{"formula": "MnHf3N(110) surface", "sg": "Cmcm", "case": "d_slab = 6.2 Å", "xc": "DFT-HSE06", "calculated electronic band gap [eV]": 0.00}
{"formula": "CaNi2P4", "sg": "Fddd", "case": "(010) surface, 11.5 Å film", "xc": "DFT-HSE06", "calculated electronic band gap [eV]": 0.00}
{"formula": "Cd6SnO8", "sg": "Fm-3m", "xc": "DFT-PBEsol", "calculated electronic band gap [eV]": 0.00}
{"formula": "Cu2Y3Mg4", "sg": "C2/m", "xc": "DFT-HSE06", "calculated electronic band gap [eV]": 0.00}
{"formula": "CrFeSi", "sg": "F-43m", "case": "(110) surface, 13.1 Å film", "xc": "DFT-PBEsol", "calculated electronic band gap [eV]": 0.00}
{"formula": "Y2TeSe(11-20) surface", "sg": "P63/mmc", "case": "d_slab = 4.1 Å", "xc": "DFT-HSE06", "calculated electronic band gap [eV]": 0.00}
{"formula": "CaScAu4", "sg": "P4/mmm", "case": "(101) surface, 13.3 Å film", "xc": "WC", "calculated electronic band gap [eV]": 0.00}
{"formula": "BiLa6Se5(010) surface", "sg": "C2/m", "case": "d_slab = 13.0 Å", "xc": "DFT-PBEsol", "calculated electronic band gap [eV]": 0.00}
{"formula": "NiGeO3(0001) surface", "sg": "R-3", "case": "d_slab = 4.5 Å", "xc": "DFT-HSE06", "calculated electronic band gap [eV]": 4.47}
{"formula": "Zr5NiPt2", "sg": "P-4m2", "xc": "DFT-r2SCAN", "calculated electronic band gap [eV]": 0.00}
{"formula": "CuCsAs", "sg": "C2/m", "xc": "DFT-HSE06", "calculated electronic band gap [eV]": 0.00}
{"formula": "Pd2V", "case": "slab model of the (100) surface, ~12 Å thick, outermost Pd replaced by Cu", "xc": "DFT-HSE06", "calculated electronic band gap [eV]": 0.00}